{"formula": "bare Mo(110) slab", "case": "N atom (bonded to 2 C and Zr, and to Mo of the surface; one of 3 alike) of intact adsorbed ZrCp(NMe2)3, coverage 0.89 per nm²", "xc": "r2SCAN+rVV10", "minimum N–C bond length [Å]": 1.46, "longest N–C bond length [Å]": 1.47, "bond distance R(N–Zr) [Å]": 2.24, "adsorbate–substrate bond distance d(N–Mo) [Å]": 2.28, "vertical offset Δz from the highest non-H atom of the pre-adsorption surface [Å]": 2.4}
{"formula": "Ir(111) slab with a p(2×2) array of O adatoms in threefold fcc positions (¼ monolayer)", "case": "N atom (bonded to 2 C and Si) of intact adsorbed SiMe3(NMe2), coverage 0.98 per nm²", "xc": "r2SCAN+rVV10", "remark": "at best metastable, as a reacted form is lower", "minimum N–C bond length [Å]": 1.38, "longest N–C bond length [Å]": 1.46, "bond distance R(N–Si) [Å]": 1.78, "vertical offset Δz from the highest non-H atom of the pre-adsorption surface [Å]": 2.5}
{"formula": "H/Ru(0001) (1 ML, fcc hollow)", "case": "N atom (bonded to 2 C) of intact adsorbed 1,2,4-triazole, coverage 0.99 per nm²", "xc": "r2SCAN+rVV10", "minimum N–C bond length [Å]": 1.32, "longest N–C bond length [Å]": 1.35, "vertical offset Δz from the highest non-H atom of the pre-adsorption surface [Å]": 4.7}
{"formula": "bare Rh(111) slab", "case": "N atom (bonded to 2 C and Sn; one of 2 alike) of intact adsorbed Sn(NMe2)4, coverage 1.01 per nm²", "xc": "r2SCAN+rVV10", "remark": "partly dissociated, with a bond stretched by over 18%; at best metastable, as a reacted form is lower", "minimum N–C bond length [Å]": 1.44, "longest N–C bond length [Å]": 1.45, "bond distance R(N–Sn) [Å]": 2.07, "vertical offset Δz from the highest non-H atom of the pre-adsorption surface [Å]": 3.8}
{"formula": "dehydrated amorphous SiO₂ surface exposing strained silicon atoms and bearing 1.4 free OH groups per square nanometer", "case": "N atom (bonded to 3 C, and to Si of the surface) of intact adsorbed NMe3, coverage 0.69 per nm²", "xc": "r2SCAN+rVV10", "remark": "one small patch, and a learned potential made the glass; the surface is metastable, as it has a lower form", "minimum N–C bond length [Å]": 1.49, "longest N–C bond length [Å]": 1.50, "adsorbate–substrate bond distance d(N–Si) [Å]": 1.95, "vertical offset Δz from the highest non-H atom of the pre-adsorption surface [Å]": 0.3}
{"formula": "bare Si(100) in the p(2×2) buckled-dimer reconstruction", "case": "N atom (in C6H18N3Sn; bonded to 2 C and Sn) of reacted Sn(NMe2)4 (split into C6H18N3Sn (on Si) and C2H6N (on Si)), coverage 0.85 per nm²", "xc": "r2SCAN+rVV10", "remark": "other products may be lower", "minimum N–C bond length [Å]": 1.44, "longest N–C bond length [Å]": 1.45, "bond distance R(N–Sn) [Å]": 2.07, "vertical offset Δz from the highest non-H atom of the pre-adsorption surface [Å]": 4.1}
{"formula": "bare RuAl(110)", "case": "N atom (bonded to 2 C and Si) of intact adsorbed SiH3(NEt2), coverage 1.00 per nm²", "xc": "r2SCAN+rVV10", "remark": "at best metastable, as a reacted form is lower", "minimum N–C bond length [Å]": 1.43, "longest N–C bond length [Å]": 1.46, "bond distance R(N–Si) [Å]": 1.74, "vertical offset Δz from the highest non-H atom of the pre-adsorption surface [Å]": 3.9}
{"formula": "gaseous (diethylamino)trimethylsilane (SiMe3(NEt2))", "case": "N atom (bonded to 2 C and Si), isolated molecule", "xc": "r2SCAN+rVV10", "minimum N–C bond length [Å]": 1.45, "longest N–C bond length [Å]": 1.46, "bond distance R(N–Si) [Å]": 1.73}